First-principles data

Crystal  System  Functional  Remark  Result
Sb-doped 3C-SiC (F-43m) with 3.7% of the C sites substituted (1.8×10²¹ cm⁻³)  periodic array of neutral dopants, at the undoped r2SCAN lattice, no spin-orbit coupling  TASK on r²SCAN geometries  not checked against measurements  Fermi energy measured from the bottom of the conduction band for rigid filling of the undoped host bands with as many electrons 0.761 eV; Fermi-level density of states N(EF) for the same number of electrons in rigid host bands 4e+21 per eV per cm³
F-43m GaAs host with germanium incorporated at 1.56% of the gallium lattice positions (3.4×10²⁰ cm⁻³)  periodic array of neutral dopants, at the undoped r2SCAN lattice, no spin-orbit coupling  r2SCAN meta-GGA  not checked against measurements  Fermi energy measured from the bottom of the conduction band for rigid filling of the undoped host bands with as many electrons 0.624 eV; Fermi-level density of states N(EF) for the same number of electrons in rigid host bands 2.4e+21 per eV per cm³
InGaZnO4 in the R3m structure with 25% Lu occupancy of the Zn positions (dopant density 3.1×10²¹ cm⁻³)  crystal with Ga and Zn in separate layers, periodic array of neutral dopants, at the undoped r2SCAN lattice, no spin-orbit coupling  TASK on r²SCAN geometries  not checked against measurements  height of the Fermi level above the conduction band bottom in the undoped crystal with the same free-electron density and a uniform neutralising background 1.933 eV
4H-SiC:N (P63mc, 1.56% of C sites, [N] = 7.6×10²⁰ cm⁻³)  periodic array of neutral dopants, site beside 4 Si (quasi-cubic), at the undoped r2SCAN lattice, site symmetry 3m, no spin-orbit coupling  TASK on r²SCAN geometries  not checked against measurements; another form is close in energy, and other methods may prefer it  Fermi energy measured from the bottom of the conduction band for rigid filling of the undoped host bands with as many electrons 0.336 eV; Fermi-level density of states N(EF) for the same number of electrons in rigid host bands 5.2e+21 per eV per cm³
As-doped Si3Ge (P-4m2, 0.694% of Si sites substituted, 2.5×10²⁰ cm⁻³)  ordered alloy, periodic array of neutral dopants, site beside 2 Si and 2 Ge, at the undoped r2SCAN lattice, site symmetry mm2, no spin-orbit coupling  r2SCAN meta-GGA  not checked against measurements; another form is close in energy, and other methods may prefer it; the sampled k-points may miss some valleys  height of the Fermi level above the conduction band bottom in the undoped crystal with the same free-electron density and a uniform neutralising background 0.252 eV
In2O3 (cubic, Ia-3) with a substitutional Si content of 9.5×10²⁰/cm³ (3.12% of In lattice sites)  periodic array of neutral dopants, site beside 6 O, at the undoped r2SCAN lattice, site symmetry -3, no spin-orbit coupling  r2SCAN meta-GGA  not checked against measurements; another form is close in energy, and other methods may prefer it  Fermi energy measured from the bottom of the conduction band 1.201 eV
H-doped SnO2 (P42/mnm, 2.08% of O sites substituted, 1.1×10²¹ cm⁻³)  periodic array of neutral dopants, at the undoped r2SCAN lattice, no spin-orbit coupling  r2SCAN meta-GGA  not checked against measurements  height of the Fermi level above the conduction band bottom in the undoped crystal with the same free-electron density and a uniform neutralising background 1.297 eV
Si-doped ZnO (P63mc, 2.78% of Zn sites substituted, 1.2×10²¹ cm⁻³)  periodic array of neutral dopants, at the undoped r2SCAN lattice, no spin-orbit coupling  r2SCAN meta-GGA  not checked against measurements  height of the Fermi level above the conduction band bottom in the undoped crystal with the same free-electron density and a uniform neutralising background 1.691 eV
Hf-doped ZnO (P63mc, 6.25% of Zn sites substituted, 2.6×10²¹ cm⁻³)  periodic array of neutral dopants, at the undoped r2SCAN lattice, no spin-orbit coupling  r2SCAN meta-GGA  not checked against measurements  Fermi energy measured from the bottom of the conduction band for rigid filling of the undoped host bands with as many electrons 2.400 eV; Fermi-level density of states N(EF) for the same number of electrons in rigid host bands 5.1e+21 per eV per cm³
SnO2 (P42/mnm) with Ta on 3.12% of the Sn sites (8.6×10²⁰ cm⁻³)  periodic array of neutral dopants, at the undoped r2SCAN lattice, no spin-orbit coupling  TASK on r²SCAN geometries  not checked against measurements  Fermi energy measured from the bottom of the conduction band for rigid filling of the undoped host bands with as many electrons 1.036 eV; Fermi-level density of states N(EF) for the same number of electrons in rigid host bands 1.5e+21 per eV per cm³
F-doped β-Ga2O3 (C2/m, 5.56% of O sites substituted, 3.2×10²¹ cm⁻³)  periodic array of neutral dopants, site beside 3 Ga (1 of them tetrahedral), at the undoped r2SCAN lattice, site symmetry m, no spin-orbit coupling  r2SCAN meta-GGA  not checked against measurements; another form is close in energy, and other methods may prefer it  Fermi energy measured from the bottom of the conduction band for rigid filling of the undoped host bands with as many electrons 1.895 eV; Fermi-level density of states N(EF) for the same number of electrons in rigid host bands 3.6e+21 per eV per cm³
F-43m SiGe host with phosphorus incorporated at 3.12% of the silicon lattice positions (7.3×10²⁰ cm⁻³)  ordered alloy, periodic array of neutral dopants, at the undoped r2SCAN lattice, no spin-orbit coupling  TASK on r²SCAN geometries  not checked against measurements  Fermi energy measured from the bottom of the conduction band 0.216 eV
InGaZnO4 in the R3m structure with 25% Hf occupancy of the In positions (dopant density 3.1×10²¹ cm⁻³)  crystal with Ga and Zn in separate layers, periodic array of neutral dopants, at the undoped r2SCAN lattice, no spin-orbit coupling  LAK on r²SCAN geometries  not checked against measurements  Fermi energy measured from the bottom of the conduction band 1.810 eV
c-Ge (Fd-3m) at a substitutional As doping level of 8.1×10²⁰ cm⁻³ (atomic fraction 1.85%)  periodic array of neutral dopants, at the undoped r2SCAN lattice, no spin-orbit coupling, conduction band edge taken at L  LAK on r²SCAN geometries  not checked against measurements  Fermi energy measured from the bottom of the conduction band for rigid filling of the undoped host bands with as many electrons 0.399 eV; Fermi-level density of states N(EF) for the same number of electrons in rigid host bands 5.4e+21 per eV per cm³
ZnO (P63mc) with Ga on 2.78% of the Zn sites (1.2×10²¹ cm⁻³)  periodic array of neutral dopants, at the undoped r2SCAN lattice, no spin-orbit coupling  HSE06 on r²SCAN geometries  not checked against measurements  Fermi energy measured from the bottom of the conduction band for rigid filling of the undoped host bands with as many electrons 1.175 eV; Fermi-level density of states N(EF) for the same number of electrons in rigid host bands 1.9e+21 per eV per cm³
4H-SiC (P63mc) with Sb on 2.78% of the C sites (1.3×10²¹ cm⁻³)  periodic array of neutral dopants, site beside 4 Si (hexagonal), at the undoped r2SCAN lattice, site symmetry 3m, no spin-orbit coupling  r2SCAN meta-GGA  not checked against measurements; another form is close in energy, and other methods may prefer it  Fermi energy measured from the bottom of the conduction band for rigid filling of the undoped host bands with as many electrons 0.378 eV; Fermi-level density of states N(EF) for the same number of electrons in rigid host bands 7.7e+21 per eV per cm³
ZnO (P63mc) with In on 2.08% of the Zn sites (8.8×10²⁰ cm⁻³)  periodic array of neutral dopants, at the undoped r2SCAN lattice, no spin-orbit coupling  LAK on r²SCAN geometries  not checked against measurements  height of the Fermi level above the conduction band bottom in the undoped crystal with the same free-electron density and a uniform neutralising background 1.026 eV
Sb-doped ZnO (P63mc, 2.78% of Zn sites substituted, 1.2×10²¹ cm⁻³)  periodic array of neutral dopants, at the undoped r2SCAN lattice, site symmetry 3m, no spin-orbit coupling  LAK on r²SCAN geometries  not checked against measurements; another form is close in energy, and other methods may prefer it  Fermi energy measured from the bottom of the conduction band 0.796 eV
3C-SiC (F-43m) with Te on 6.25% of the Si sites (3.0×10²¹ cm⁻³)  periodic array of neutral dopants, at the undoped r2SCAN lattice, no spin-orbit coupling  HSE06 on r²SCAN geometries  not checked against measurements  height of the Fermi level above the conduction band bottom in the undoped crystal with the same free-electron density and a uniform neutralising background 1.521 eV
Se-doped GaN (P63mc, 2.08% of N sites substituted, 9.2×10²⁰ cm⁻³)  periodic array of neutral dopants, at the undoped r2SCAN lattice, no spin-orbit coupling  HSE06 on r²SCAN geometries  not checked against measurements  Fermi energy measured from the bottom of the conduction band for rigid filling of the undoped host bands with as many electrons 1.159 eV; Fermi-level density of states N(EF) for the same number of electrons in rigid host bands 1.6e+21 per eV per cm³
Zr-doped β-Ga2O3 (C2/m, 2.5% of Ga sites substituted, 9.5×10²⁰ cm⁻³)  periodic array of neutral dopants, site beside 6 O, at the undoped r2SCAN lattice, no spin-orbit coupling  HSE06 on r²SCAN geometries  not checked against measurements  height of the Fermi level above the conduction band bottom in the undoped crystal with the same free-electron density and a uniform neutralising background 1.071 eV
F-43m GaAs host with sulfur incorporated at 1.56% of the arsenic lattice positions (3.4×10²⁰ cm⁻³)  periodic array of neutral dopants, at the undoped r2SCAN lattice, no spin-orbit coupling  TASK on r²SCAN geometries  not checked against measurements  Fermi energy measured from the bottom of the conduction band for rigid filling of the undoped host bands with as many electrons 0.539 eV; Fermi-level density of states N(EF) for the same number of electrons in rigid host bands 2.5e+21 per eV per cm³
InGaZnO4 (R3m) with Sn on 25% of the Ga sites (3.1×10²¹ cm⁻³)  crystal with Ga and Zn in separate layers, periodic array of neutral dopants, at the undoped r2SCAN lattice, no spin-orbit coupling  HSE06 on r²SCAN geometries  not checked against measurements  height of the Fermi level above the conduction band bottom in the undoped crystal with the same free-electron density and a uniform neutralising background 2.116 eV
InGaZnO4 (R3m) with W on 6.25% of the In sites (7.7×10²⁰ cm⁻³)  crystal with Ga and Zn in separate layers, periodic array of neutral dopants, at the undoped r2SCAN lattice, site symmetry 3m, no spin-orbit coupling  r2SCAN meta-GGA  not checked against measurements; the band is ill-defined, so it's taken as rigid; dopant states pin the Fermi level, so the carrier count is an estimate  Fermi energy measured from the bottom of the conduction band 0.718 eV
N-doped 3C-SiC (F-43m) with 6.25% of the C sites substituted (3.0×10²¹ cm⁻³)  periodic array of neutral dopants, at the undoped r2SCAN lattice, no spin-orbit coupling  TASK on r²SCAN geometries  not checked against measurements  height of the Fermi level above the conduction band bottom in the undoped crystal with the same free-electron density and a uniform neutralising background 1.040 eV
hexagonal SiC (4H, P6₃mc) with 1.3×10²¹ N atoms/cm³ occupying 2.78% of the C positions  periodic array of neutral dopants, site beside 4 Si (hexagonal), at the undoped r2SCAN lattice, site symmetry 3m, no spin-orbit coupling  TASK on r²SCAN geometries  not checked against measurements; another form is close in energy, and other methods may prefer it  Fermi energy measured from the bottom of the conduction band 0.379 eV
In2O3 (Ia-3) with F on 2.08% of the O sites (9.5×10²⁰ cm⁻³)  periodic array of neutral dopants, at the undoped r2SCAN lattice, no spin-orbit coupling  HSE06 on r²SCAN geometries  not checked against measurements  Fermi energy measured from the bottom of the conduction band 1.218 eV
Si-doped ZnO (P63mc, 6.25% of Zn sites substituted, 2.6×10²¹ cm⁻³)  periodic array of neutral dopants, at the undoped r2SCAN lattice, no spin-orbit coupling  TASK on r²SCAN geometries  not checked against measurements; the Fermi level is uncertain  Fermi energy measured from the bottom of the conduction band 2.264 eV
F-43m InP host with sulfur incorporated at 1.56% of the phosphorus lattice positions (3.1×10²⁰ cm⁻³)  periodic array of neutral dopants, at the undoped r2SCAN+rVV10 lattice, no spin-orbit coupling  LAK on r²SCAN geometries  not checked against measurements; the Fermi level is uncertain; the sampled k-points may miss some valleys  Fermi energy measured from the bottom of the conduction band 0.764 eV
F-43m InP host with tellurium incorporated at 1.56% of the phosphorus lattice positions (3.1×10²⁰ cm⁻³)  periodic array of neutral dopants, at the undoped r2SCAN+rVV10 lattice, no spin-orbit coupling  TASK on r²SCAN geometries  not checked against measurements; the sampled k-points may miss some valleys  Fermi energy measured from the bottom of the conduction band 0.637 eV
F-43m SiGe host with phosphorus incorporated at 1.56% of the silicon lattice positions (3.7×10²⁰ cm⁻³)  ordered alloy, periodic array of neutral dopants, at the undoped r2SCAN lattice, no spin-orbit coupling  HSE06 on r²SCAN geometries  not checked against measurements  Fermi energy measured from the bottom of the conduction band 0.143 eV
InGaZnO4 (R3m) with Ta on 6.25% of the Ga sites (7.7×10²⁰ cm⁻³)  crystal with Ga and Zn in separate layers, periodic array of neutral dopants, at the undoped r2SCAN lattice, no spin-orbit coupling  r2SCAN meta-GGA  not checked against measurements  Fermi energy measured from the bottom of the conduction band for rigid filling of the undoped host bands with as many electrons 1.415 eV; Fermi-level density of states N(EF) for the same number of electrons in rigid host bands 2.2e+21 per eV per cm³